## Fe-Ga-Al compound Fe4GaAl3 in Pmmm, orthorhombic, point defect Os_Fe (next to 8 Al), site fraction 1/16
optB88-vdW results
density of states within about 0.4 eV of the Fermi level: 1.089 states/eV per atom
spin polarisation near the Fermi level: -52.25 %
net spin moment of the cell: 10.04 μB
largest spin moment on one atom: 0.962 μB

## titanium gallium nitride Ti6Ga2N in P4/mmm, tetragonal, point defect Si_Ga, site fraction 1/8
DFT-PBEsol results
substitution energy: -0.4 eV

## ZnGa5O8 in I-4m2
DFT-r2SCAN results
lattice constant a: 5.943 Å
lattice constant c: 8.405 Å

## GaAlBN3 in Cmc21, neutral Al-on-B antisite, 24-atom cell, from the pure elements
DFT-r2SCAN results
formation energy: -1.1 eV

## Hf-Pd-Al compound HfPd6Al in P4/mmm, tetragonal, point defect Zr_Hf, site fraction 1/4
DFT-r2SCAN results
density of states within about 0.4 eV of the Fermi level: 0.403 states/eV per atom

## CaInAlF6 in P312, Na substituting for Ca, 1 in 6
DFT-r2SCAN results
lattice constant a: 5.563 Å
lattice constant c: 5.389 Å
mean distance from the doped site to its 6 nearest neighbours: 2.267 Å
change in volume per atom: -4.855 %

## β-gallium selenide in P6_3/mmc, hexagonal, point defect Ge_Se, site fraction 1/16
DFT (LDA) results
remark: doubtful: it includes the strain energy of another functional's geometry
substitution energy: 2.5 eV

## BaSO4 in Pnma, (001) surface, 7.1 Å film
DFT-HSE06 results
electron affinity: 1.1 eV

## silver gold vanadium selenide Ag2AuVSe4 in P-42m, tetragonal
DFT-HSE06 results
density: 5.479 g/cm³
mean distance to the nearest neighbour: 2.447 Å
lattice constant a: 6.297 Å
lattice constant c: 5.959 Å
mean distance from Au to its 4 nearest neighbours: 2.552 Å
mean distance from Ag to its 4 nearest neighbours: 2.609 Å

## cesium potassium rhodium fluoride Cs2KRhF6 in Fm-3m, cubic, point defect Ba_K, site fraction 1/4
PET-OMat-S (machine-learned potential) results
substitution energy: -1.7 eV

## Zn3Se2Te in P6_3mc, hexagonal, (10-10) surface, 3.5 Å thin film
DFT-r2SCAN results
ionization energy: 5.5 eV

## palladium bismuth telluride PdBiTe in P2_13, cubic, point defect V_Te^×, vs. pure elements, 24 atoms/cell
DFT-HSE06 results
remark: doubtful: it includes the strain energy of another functional's geometry
formation energy: 1.9 eV

## indium copper gallium oxide InCuGa2O4 in P-6m2, hexagonal
DFT-PBEsol results
bulk modulus: 151 GPa

## hafnium tantalum niobium carbide Hf3Ta2NbC6 in P-1, triclinic, point defect P_C (next to 3 Hf, 2 Nb and 1 Ta), site fraction 1/12
OFR2 results
density of states within about 0.4 eV of the Fermi level: 0.301 states/eV per atom

## Cu-Ir-In compound Cu3IrIn8 in Pm-3m, cubic
DFT-PBEsol results
highest zone-centre vibration of the computed cell: 178.2 cm⁻¹

## MgCdZn4O6 in Cmmm
DFT (LDA) results
remark: doubtful: the gap is so narrow that the bands may be inverted
electron effective mass: 0.21 electron masses

## Zr-Pd-Zn compound ZrPd4Zn5 in P4/mmm, tetragonal
DFT-PBEsol results
volume: 14 Å³ per atom

## Zr-Pt-Au-Al compound Zr3Pt2AuAl3 in P31m, trigonal, point defect Au_Al^×, vs. pure elements, 54 atoms/cell
BLYP results
remark: doubtful: it includes the strain energy of another functional's geometry
formation energy: 0.6 eV

## Y2PtIn in P4/mmm, (110) surface, 5.0 Å film
r2SCAN+SOC results
work function: 3.3 eV

## HgGe2S2 in R-3m, rhombohedral
optB88-vdW results
electron effective mass: 0.30 electron masses

## Sc-Hf-Ir compound ScHfIr2 in P4/mmm, tetragonal, (110) surface, 11.0 Å thin film
r2SCAN+SOC results
work function: 4.3 eV

## zirconium titanium nitride ZrTiN in C2/m, monoclinic, (010) surface, 6.3 Å thin film
DFT-r2SCAN results
work function: 3.1 eV

## Ti-Zn-Bi compound Ti6ZnBi in Pm-3, cubic, point defect Ge_Bi, site fraction 1/4
DFT-r2SCAN results
density of states within about 0.4 eV of the Fermi level: 1.269 states/eV per atom

## Ge9Si7 in Pmm2, neutral Ge vacancy (site 6 of 9), 32-atom cell, Ge-rich
DFT-HSE06 results
remark: doubtful: it includes the strain energy of another functional's geometry
formation energy: 3.1 eV